{"compound": "(CH3)2NNH2* → N(CH3)2* + NH2* on the Ir(111) surface with 1.9 (EtCp) nm⁻² preadsorbed", "system": "slab area 1.61 × 10⁻¹⁴ cm² per cell", "method": "optB88-vdW//rev-vdW-DF2", "remark": "the same calculation in rev-vdW-DF2 missed its lab check on clean surfaces' barriers; any barrier to entering the layer is left out", "transition-state energy referenced to the vapour-phase reactant [eV]": -1.12}
{"compound": "Rh(CH2CHCH2)(CO)2* scission to Rh(CH2CCH2)(CO)2* + H* on Si-terminated RhSi (011) (MnP structure type, axis convention b < a < c) precovered by 7.6 I nm⁻²", "system": "slab area 1.58 × 10⁻¹⁴ cm² per cell", "method": "r2SCAN+rVV10//rev-vdW-DF2", "remark": "the same calculation in rev-vdW-DF2 missed its lab check on clean surfaces' barriers", "transition-state energy referenced to the vapour-phase reactant [eV]": 2.46}
{"compound": "bond cleavage in CH3OH* to yield CH2OH* and H* on Mo(321) with an acetylacetonate adlayer of 1.8 ligands nm⁻²", "system": "1.67 nm² cell, acac: acetylacetonate", "method": "optB88-vdW//rev-vdW-DF2", "remark": "the same calculation in rev-vdW-DF2 missed its lab check on clean surfaces' barriers; the layer has a lower arrangement that the search missed; any barrier to entering the layer is left out", "transition-state energy referenced to the vapour-phase reactant [eV]": -0.33}
{"compound": "surface reaction HCOOH* → HCO* + OH* on the (0001) facet of Ru precovered with 2.5 acac nm⁻²", "system": "1.59 nm² cell, acac: acetylacetonate", "method": "rev-vdW-DF2", "remark": "this method missed its lab check on clean surfaces' barriers; any barrier to entering the layer is left out", "transition-state energy referenced to the vapour-phase reactant [eV]": -0.54}
{"compound": "the reaction SiH3CH3* → SiH2CH3* + H* on Ni/Si-terminated NiSi(111) precovered with 1.9 dmap per nm²", "system": "1.54 nm² cell, dmap: 1-dimethylamino-2-propoxide", "method": "rev-vdW-DF2", "remark": "this method missed its lab check on clean surfaces' barriers; the layer has a lower arrangement that the search missed; the saddle has no imaginary mode on a rigid slab; the barrier may be too low, as DFT didn't follow the whole path; any barrier to entering the layer is left out; the top lies below the separated reactants or products", "transition-state energy referenced to the vapour-phase reactant [eV]": -0.32}
{"compound": "SiHCl3* → SiCl3* + H* on Br-precovered, Si-terminated Mo3Si(110) (7.4 Br/nm²)", "system": "slab area 1.35 × 10⁻¹⁴ cm² per cell", "method": "RPBE//rev-vdW-DF2", "remark": "the layer rearranges into a higher form than its reference, and a lower one may exist; DFT didn't follow the whole path", "transition-state energy referenced to the vapour-phase reactant [eV]": 2.71}
{"compound": "the reaction Ni(CH2CHCH2)(Cp)* → Ni(CH2CHCH)(Cp)* + H* on Ni-terminated δ-Ni2Si(100) (axes b < a < c) precovered with 4.8 I per nm²", "system": "1.05 nm² cell", "method": "RPBE//rev-vdW-DF2", "remark": "the barrier may be too high, as the path starts above the reactants' lowest state; the layer rearranges into a higher form than its reference, and a lower one may exist", "transition-state energy referenced to the vapour-phase reactant [eV]": 2.61}
{"compound": "the reaction Si3H8* → SiH3SiH2* + SiH3* on Si-terminated tetragonal WSi2(112) precovered with 14.5 F per nm²", "system": "1.24 nm² cell", "method": "r2SCAN+rVV10//rev-vdW-DF2", "remark": "the same calculation in rev-vdW-DF2 missed its lab check on clean surfaces' barriers; the layer has a lower arrangement that the search missed; the surface itself rearranges; counts from the reactant's rearranged layer; may include a further rebuilding of the surface; a lower path may have been missed; only an estimate, as no saddle converged", "transition-state energy referenced to the vapour-phase reactant [eV]": 2.10}
{"compound": "the reaction TaBr5* → TaBr4* + Br* on Al-terminated Al3Ta(110) precovered with 3.6 CH3CH(CH2)CH3 per nm²", "system": "1.4 nm² cell", "method": "r2SCAN+rVV10//rev-vdW-DF2", "remark": "the same calculation in rev-vdW-DF2 missed its lab check on clean surfaces' barriers; the layer rearranges into a higher form than its reference, and a lower one may exist; any barrier to entering the layer is left out", "transition-state energy referenced to the vapour-phase reactant [eV]": -0.10}
{"compound": "the reaction Rh(C2H4)2(Cp)* → Rh(C2H4)2* + (Cp)* on Rh(211) precovered with 1.7 (Cp) per nm²", "system": "1.78 nm² cell", "method": "r2SCAN+rVV10//rev-vdW-DF2", "remark": "the same calculation in rev-vdW-DF2 missed its lab check on clean surfaces' barriers; the saddle has no imaginary mode on a rigid slab; the search may have missed a lower arrangement of the layer; the saddle is mainly another motion than the bond's breaking; the slab's lower magnetic state isn't used", "transition-state energy referenced to the vapour-phase reactant [eV]": -2.90}
{"compound": "SiH3N(CH3)2* → SiH2N(CH3)2* + H* on the Si-terminated tetragonal MoSi2(112) surface with 4.0 N(CH3)2/nm² preadsorbed", "system": "slab area 1.24 × 10⁻¹⁴ cm² per cell", "method": "RPBE//rev-vdW-DF2", "remark": "the surface itself rearranges", "transition-state energy referenced to the vapour-phase reactant [eV]": 2.53}
{"compound": "elementary step TiF4* → TiF3* + F* on Al3Ti(110) (Al termination) with C2H5 pre-adsorbed at 5.7 per nm²", "system": "slab area 1.4 × 10⁻¹⁴ cm² per cell", "method": "r2SCAN+rVV10//rev-vdW-DF2", "remark": "the same calculation in rev-vdW-DF2 missed its lab check on clean surfaces' barriers; the barrier may be too high, as the path starts above the reactants' lowest state; the saddle has no imaginary mode on a rigid slab; the layer rearranges into a higher form than its reference, and a lower one may exist; any barrier to entering the layer is left out", "transition-state energy referenced to the vapour-phase reactant [eV]": -0.49}